InHfS2 (space group R-3m, #166)
functional: r2SCAN meta-GGA
visible transmittance T_vis at a film thickness of 10 nm: 65 %

SrGeN (space group P4/nmm, #129)
functional: r2SCAN meta-GGA
visible transmittance T_vis at a film thickness of 10 nm: 58 %

Ag3Te2S (space group Cmcm, #63)
functional: r2SCAN+rVV10
visible transmittance T_vis at a film thickness of 10 nm: 59 %

LaCu2As2O4Te2 (space group C2/m, #12)
functional: r2SCAN meta-GGA
visible transmittance T_vis at a film thickness of 10 nm: 56 %

Mg2Ir5ZnP2 (space group P4/mbm, #127)
functional: r2SCAN meta-GGA
visible transmittance T_vis at a film thickness of 10 nm: 26 %

Rh2InP (space group Pmmn)
functional: r2SCAN meta-GGA
visible transmittance T_vis at a film thickness of 10 nm: 27 %

Mg2IrSi (space group P63/mmc)
functional: r2SCAN meta-GGA
visible transmittance T_vis at a film thickness of 10 nm: 30 %

PuS2 (space group P4/nmm, #129)
functional: r2SCAN meta-GGA
visible transmittance T_vis at a film thickness of 10 nm: 53 %

BaPF (space group Cmcm, #63)
functional: r2SCAN meta-GGA
visible transmittance T_vis at a film thickness of 10 nm: 85 %

Sc4SnC2As (space group P-6m2, #187)
functional: r2SCAN meta-GGA
visible transmittance T_vis at a film thickness of 10 nm: 28 %

AgTeBr4 (space group Cccm, #66)
functional: r2SCAN+rVV10
visible transmittance T_vis at a film thickness of 10 nm: 65 %

SrPt2CuSi2 (space group P-3m1)
functional: r2SCAN meta-GGA
visible transmittance T_vis at a film thickness of 10 nm: 39 %